diamond (carbon), F substitutional, charge +1 / DFT-HSE06 (remark: from a small supercell, whose images affect the defect strongly) / on-site IFC of F (softest axis): 9.3 eV/Å² / middle eigenvalue of the on-site force-constant matrix of F: 9.3 eV/Å² / on-site force constant of F along the stiffest direction: 18.7 eV/Å²
cubic boron arsenide (F-43m, #216), F interstitial, charge +1 / DFT-r2SCAN (remark: rough, as an atom is too loosely held to be harmonic; its structure depends on the supercell's size) / on-site IFC of F (softest axis): 1.2 eV/Å² / middle eigenvalue of the on-site force-constant matrix of F: 6.0 eV/Å² / on-site force constant of F along the stiffest direction: 30.4 eV/Å²